Calculated properties

## tetragonal Ba<sub>2</sub>CdO<sub>3</sub> (I4/mmm), on the lattice of Sr2CdO3
HSE12 results
calculated band gap: 3.57 eV